freestanding (001)-oriented monoclinic HfO2 (P21/c) thin film with a thickness of 6 cation layers, (2×1) surface supercell, unpassivated, 1 La_Hf + 1 F_O per 53 Å², dopants in the central layers | r²SCAN+rVV10 (remark: not checked against measurements) | d_min(La–F): 2.31 Å | average change in host bond vectors far from the dopant sites: 0.05 Å